DFT results

* amorphous indium gallium oxide with an atomic In:Ga ratio of 1:2, O atom (bonded to 2 In and 1 Ga; 2.80 Å from the defect) at an O vacancy holding one H (charge -1; as H on metal; the missing O was bonded to 4 In; nearest metals In at 2.0 Å, In at 2.1 Å, In at 2.2 Å, In at 2.8 Å and Ga at 3.3 Å): LAK on r2SCAN geometries (remark: such values missed their lab check; a learned potential made the glass; metals trap two of the electrons, and in HSE06 such forms are almost never as stable as charge +1) ¹⁷O C_Q 5.15 MHz
* monoclinic HfO2 in P21/c, Al on Hf's site next to a vacancy of O, charge +2, spin 1/2, on the O site with 3 Hf at a mean 2.08 Å, about C1 symmetry, nucleus: Al with 5 O at 1.85 to 1.91 Å, part of the defect, 1.86 Å from the atom with the most spin: DD-PBE0 on HSE06 geometries (remark: the isotropic part lacks core polarization) isotropic hyperfine parameter a for ²⁷Al -28.2 MHz, ²⁷Al anisotropic hyperfine constant b (A∥ = a + 2b) 1.23 MHz
* InAl7N8 in Cm, Na on Al's site, an ordered alloy, on the 2a site with 4 N neighbours at a mean 1.91 Å: r²SCAN QTAIM charge of the Na atom with the defect in the -2 charge state 0.81 e
* non-crystalline In–Ga–Zn oxide with [In]:[Ga]:[Zn] = 4:2:3, O atom (neighbours Ga at 1.82 Å (which has 4 O), Ga at 1.83 Å (4 O), In at 2.20 Å (6 O)), defect-free, quenched sample 3, 1 eV broadening, energy scale calibrated to ZnO's measured peak: r2SCAN with half a core hole (remark: such values missed their lab check; a learned potential made the glass) oxygen K-edge photoabsorption onset (defined by σ reaching 0.25 Mb) 532.60 eV, intensity-weighted mean energy of the O K-edge absorption (528–548 eV) 539.38 eV, location of the 1st of 3 maxima in the O K-edge absorption cross-section 534.9 eV, absorption peak position E_peak at the O K edge (peak 2 of 3) 537.4 eV, oxygen K-edge NEXAFS peak position (3rd peak out of 3) 539.4 eV